## reaction Co(acac)2(g) + Si2H6(g) → CoSi2(s) + 2 CH3CCH(g) + 2 HCHO(g) + 2 CO(g) + 4 H2(g), acac: acetylacetonate
RPBE//rev-vdW-DF2 results
remark: this method missed its lab check, putting depositions too far uphill
electronic reaction energy: 5.68 eV
reaction free energy with each gas at 1 bar (200 °C): -0.64 eV
reaction free energy with each gas at 1 bar (300 °C): -1.78 eV
reaction free energy with each gas at 1 bar (400 °C): -2.92 eV

## SiO2 on the polar faces of GaN, N dangling bond (backed by three Ga) (charge 0; spin moment 1 μB; 1.1 Å into the GaN from the interface at the N face (000-1) of GaN; nearest its centre are N at 0.0 Å, Ga at 1.9 Å and Ga at 1.9 Å) in a stack
PBEsol on HSE06 geometries results
remark: atoms' shifts narrowly missed their lab check; one small model of the interface
initial-state O 1s binding-energy shift caused by the defect (one atom 3.0 Å from the defect's centre): -0.01 eV
initial-state N 1s binding-energy shift caused by the defect (one atom 3.1 Å from the defect's centre): -0.02 eV
initial-state N 1s binding-energy shift caused by the defect (mean over 5 atoms 3.2 Å from the defect's centre): -0.02 eV
initial-state O 1s binding-energy shift caused by the defect (one atom 3.2 Å from the defect's centre): -0.09 eV

## Cu(iPr-amd) + NH<sub>2</sub> → Cu(CH<sub>3</sub>CH(CH<sub>2</sub>)NC(CH<sub>3</sub>)NCH(CH<sub>3</sub>)CH<sub>3</sub>) + NH<sub>3</sub> in the gas phase, iPr-amd: N,N'-diisopropylacetamidinate
ωB97X-D3(BJ) results
reaction entropy at 298 K and 1 bar: -7.2 J/(mol K)
zero-point contribution to the reaction enthalpy: 6.8 kJ/mol

## amorphous mixed oxide of indium, gallium and zinc in the atomic proportions 2:1:2, O atom (of a hydroxyl; neighbours Zn at 1.93 Å (which has 4 O), Zn at 1.96 Å (4 O); H at 0.985 Å; 0.99 Å from the defect) at interstitial H (charge -1; as a hydroxyl; nearest metals Zn at 2.4 Å, In at 2.5 Å, Zn at 2.6 Å, Zn at 3.0 Å and In at 3.0 Å)
DFT (r2SCAN) results
remark: such values missed their lab check; a learned potential made the glass; it may ionize in a larger cell; metals trap two of the electrons, and in HSE06 such forms are almost never as stable as charge +1; includes a lasting rearrangement of the glass; the sign means little, as η is near 1
quadrupole coupling C_Q of ¹⁷O: -5.84 MHz
field-gradient asymmetry η: 0.98

## the aqueous cleavage of the Y-O bond of Y(OH)2(H2O)-OY(OH)2(H2O) (a cluster model of Y2O3) by water, 3 further explicit waters, in pure water, hydrolysis
ωB97M-V/SMD//B3LYP-D4 results
remark: this method missed its lab check; the metal has fewer neighbors than in many solids, so may react far more easily than its film; the metal may hold too few waters; ωB97M-V's barriers on metals are below measured ones; forms with a further bridge, which can be much lower, were left out
Gibbs energy barrier at 25 °C (largest rise from the reactants or any minimum reached first): 36.6 kJ/mol
log10 of the Eyring rate per bond in s⁻¹ (25 °C, in pure water): 6.4

## amorphous mixed oxide of indium, gallium and zinc in the atomic proportions 4:2:3, In atom (with a share of the trapped electrons; neighbours O at 2.13, 2.17 and 2.25 Å; nearest metal In at 2.95 Å; 1.88 Å from the defect) at an O vacancy with one H 3.5 Å away (charge -1; as H on metal; the missing O was bonded to 3 In and 1 Zn; the metals nearest to the vacant site are In at 1.9 Å, In at 2.2 Å, In at 2.2 Å, In at 2.4 Å and Zn at 2.9 Å)
LAK on r2SCAN geometries results
remark: such values missed their lab check, which had only other elements; a learned potential made the glass; it may ionize in a larger cell; metals trap two of the electrons, and in HSE06 such forms are almost never as stable as charge +1
quadrupole coupling C_Q of ¹¹⁵In: -237 MHz
field-gradient asymmetry η: 0.58

## α-Al<sub>2</sub>O<sub>3</sub>(0001) hydroxylated to 5.1 terminal OH/nm² and 5.1 bridging OH/nm², reaction O-H* + SiH2Cl2 → O-SiH2Cl* + HCl (first ligand exchange), A<sub>cell</sub> = 1.37 nm²
r2SCAN+rVV10 results
highest occupied level of the slab (before the step, relative to vacuum): -7.48 eV
lowest unoccupied level of the slab (before the step, relative to vacuum): -1.76 eV
highest occupied level of the slab (after the step, with any gaseous product gone, relative to vacuum): -7.45 eV
lowest unoccupied level of the slab (after the step, with any gaseous product gone, relative to vacuum): -1.71 eV

## step in which adsorbed CHCCHCHCCH<sub>2</sub>C and adsorbed O react to give adsorbed CCH<sub>2</sub>CCHCHCC and adsorbed OH on Ir(100)
r2SCAN+rVV10//rev-vdW-DF2 results
remark: the same calculation in rev-vdW-DF2 missed its lab check
activation barrier from the separately adsorbed reactants: 1.44 eV

## gas-phase ion-pair formation e⁻ + Mg(NHMe)(NEtMe) → Mg(NEtMe)⁻ + NHMe⁺ (rearranged) + e⁻
ωB97M-V//ωB97X-D3(BJ) results
remark: not checked against measurements
thermochemical threshold energy at 0 K: 8.03 eV

## dissociation of adsorbed MoO<sub>2</sub>F<sub>2</sub> into adsorbed MoOF<sub>2</sub> and O on NH-precovered Mo(110) (10.7 NH per nm²), slab cell with a surface area of 1.12 nm²
r2SCAN+rVV10//rev-vdW-DF2 results
remark: the same calculation in rev-vdW-DF2 missed its lab check on clean surfaces' barriers; the layer rearranges into a higher form than its reference, and a lower one may exist; the barrier may be too high, as the path starts above the reactants' lowest state; the saddle has no imaginary mode on a rigid slab; the saddle is mainly another motion than the bond's breaking
activation barrier from the adsorbed reactant: 0.79 eV

## intermediate of the gas-phase oxidative addition Pt(acac)2 + CH4 → PtH(acac)2(CH3), singlet, with both the old and the new bonds; acac: acetylacetonate
PW6B95-D3(BJ)//ωB97X-D3(BJ) results
remark: not checked against measurements
enthalpy at 298 K relative to the separated reactants: 154.3 kJ/mol

## fluorinated monoclinic HfO2(-111), with 18.3 F per nm², reaction Hf(SCH3)3* + F* + CH3SH(g) → Hf(SCH3)4* + HF(g) at a top Hf atom (originally bonded to 6 F; already out on the surface, 6.3 Å from its lattice site), in a rebuilt form of the surface, 1.31 nm² cell
RPBE//r2SCAN+rVV10 results
remark: not checked against measurements; includes a rearrangement of the surface; the surface has many rebuilt forms, and lower ones may exist; the surface is metastable, as it has a lower form
reaction energy of the ligand's uptake: 1.09 eV

## hydroxylated α-cristobalite SiO<sub>2</sub>(101) (single silanols, 4.9 OH/nm²), band of the symmetric Al-C stretch of CH3 bonded to Al (one mode per cell) at the reacting site after the step O-SiMe3* + AlMe3 → O-AlMe2* + SiMe4 (earlier: SiMe3(NMe2) binds at O-H and loses NMe2 as HNMe2), 1.6 nm² per periodic cell
r2SCAN+rVV10 results
remark: not checked against measurements; the product may have lower forms; less sure, as it couples to atoms that were held
infrared intensity (per cell, field normal to the surface): 9.4 km/mol

## amorphous mixed oxide of indium, gallium and zinc in the atomic proportions 4:1:1, O atom (neighbours Ga at 1.83 Å (which has 3 O), In at 2.16 Å (5 O), In at 2.20 Å (6 O); 4.43 Å from the defect) at an O vacancy holding one H (charge 0; as H on metal; the missing O was bonded to 3 In; nearest metals In at 1.9 Å, In at 2.3 Å, In at 2.8 Å, In at 3.1 Å and Ga at 3.1 Å)
DFT (r2SCAN) results
remark: not checked against measurements; a learned potential made the glass; the structure isn't a minimum in HSE06; this form is never the stable one in HSE06
isotropic ¹⁷O hyperfine coupling: -46.7 MHz
principal ¹⁷O hyperfine value (smallest in size): -31.2 MHz
principal ¹⁷O hyperfine value (middle in size): -32.1 MHz
principal ¹⁷O hyperfine value (largest in size): -76.8 MHz

## surface reaction AlI<sub>3</sub>(a) → AlI<sub>2</sub>(a) + I(a) on the Al termination of θ-CuAl<sub>2</sub>(001) in the presence of preadsorbed Cl (8.2 atoms per nm²), slab cell with a surface area of 1.46 nm²
r2SCAN+rVV10//rev-vdW-DF2 results
remark: the same calculation in rev-vdW-DF2 missed its lab check on clean surfaces' barriers; the surface itself rearranges; the layer rearranges into a higher form than its reference, and a lower one may exist; any barrier to entering the layer is left out
energy of the transition state relative to the gas-phase reactant: 0.09 eV

## monoclinic HfO<sub>2</sub>, (La<sub>Hf</sub>–C<sub>O</sub>) defect complex, charge +2, spin 1/2, on the O site with 3 Hf at a mean 2.08 Å, about C1 symmetry, nucleus: La with 7 O at 2.23 to 2.90 Å, part of the defect, 3.22 Å from the atom with the most spin
hybrid DFT (HSE06) results
remark: the isotropic part lacks core polarization
isotropic ¹³⁹La hyperfine coupling a: 12.1 MHz
axial ¹³⁹La hyperfine coupling b (A∥ = a + 2b): 4.58 MHz